DFT results

formula	symmetry	system	theory	result
Sr<sub>6</sub>IrO	P-31m, No. 162	-	PBEsol	density of states within about 0.2 eV of the Fermi level 0.656 states/eV per atom
TiCo<sub>4</sub>Ge<sub>3</sub>	I4/mmm, No. 139	(001) in-plane biaxial strain of +2.4%, no out-of-plane cell relaxation	PBEsol	density of states within about 0.2 eV of the Fermi level 0.836 states/eV per atom; spin polarisation near the Fermi level -40.96 %; largest spin moment on one atom 0.811 μB; energy relative to the unstrained cell 15.64 meV/atom; mean in-plane stress, positive in tension 8.521 GPa
Ti3V2N4	C2/m	at 4 GPa	HSE06	density of states within about 0.2 eV of the Fermi level 0.161 states/eV per atom
Ti<sub>5</sub>WCo<sub>4</sub>	P4/mmm, No. 123	-	WC	density of states within about 0.2 eV of the Fermi level 1.048 states/eV per atom